Calculated properties

PET-OMat-S (machine-learned potential) gives LaLu5Ru4Ni2 (I4/mmm) (remark: without LO-TO splitting) a highest zone-center phonon of 167 cm-1.